DFT results

With r2SCAN+D3(BJ)-ATM, we obtain for an In-on-Zn substitution (In_Zn) in a sheet of SnZnS₂ (tin zinc sulfide) (on 1 of 8 sublattice sites) a substitutional energy of 1.02 eV.

Calculations on a neutral Po vacancy in BaCdOPo (P63mc) (32-atom cell) with r²SCAN yield a mean outward relaxation of the nearest neighbours around the defect of -0.612 Å and a largest displacement of a host atom of 0.650 Å.

Calculations on the (10-10) surface of ScCo2 (P63/mmc) (12.4 Å film) with r²SCAN yield a magnetic moment per atom of 0.85 μ_B/atom.

With DFT-LDA, we obtain for the (001) facet of cubic SrPdSi (strontium palladium silicide) (P2₁3, #198) (film thickness 9.7 Å) an electronic DOS in a window of about ±0.2 eV centered on the Fermi energy of 0.604 states/eV per atom.

Calculations on the (101) facet of tetragonal Mg₂Sc₂Co intermetallic (I4/mmm, #139) (film thickness 12.3 Å) with HSE (remark: doubtful) yield a work function of 3.17 eV.

Calculations on the (001) surface of CdO (Fm-3m) (21.2 Å film) with GGA-PBEsol yield a surface formation energy of 0.68 J/m2. In the lab, CdO (Fm-3m) shows a mean surface energy of 0.5 J/m² (rough surface enthalpy from heat of dissolution of powder, heat of solution calorimetry).

Calculations on a C-on-S substitution (C_S) (4-fold site) in trigonal AgAlS₂ (silver aluminum sulfide) (P3m1, #156) (on 1 of 18 sublattice sites) with r²SCAN yield a total spin moment per cell of 2 Bohr magnetons.

Calculations on Sr substituting for Ca in CaCu2O4 (I41/a) (1 in 4) with r²SCAN yield a computed largest energy gap near the Fermi level of 0.898 eV and a computed E_LUMO − E_HOMO of 0.898 eV.